At the PBE0-D3(BJ)/SMD//B3LYP-D4 level, the aqueous cleavage of the Si-O bond of Si(C(CH3)3)(CH3)2-OSiH3 (a cluster model of a silylated oxide or low-k film) by H3PO4 (direct reaction in 1 M etchant without forming an adduct, 3 extra explicit solvent waters) (remark: this method missed its lab check) shows a G_rel of the reactant complex (RC) at 25 °C, with the infinitely separated reactants set to zero of 21.5 kJ mol⁻¹, a G(TS) − G(separated reactants) at 25 °C for forming Si-O, breaking Si-O and transferring 3 H of 134.0 kJ mol⁻¹ and a ΔG(separated reactants → product complex) at 25 °C of 6.2 kJ mol⁻¹.